gas-phase reaction PCl3 → PCl2 + Cl; PBE0-D3(BJ); d_reactant(P-Cl), leaving ligand: 2.048 Å; Wiberg-Mayer bond order to the leaving group (total): 0.94; relaxed force constant of the bond that breaks: 245 N/m; Bader charge of the leaving ligand in the reactant: -0.55 e; vertical electronic dissociation energy (unrelaxed fragments): 323 kJ/mol